With AM05, we obtain for the Fe-Tl-Sn compound Fe6TlSn (#123) (remark: doubtful: it includes the strain energy of another functional's geometry) a ΔH_f of 0.26 eV/atom.

With SCAN+rVV10, we obtain for W2VS4Se2 (#156) (magnetic ordering: ferromagnetic) (remark: doubtful: it includes the strain energy of another functional's geometry) a ΔH_f of -0.84 eV/atom.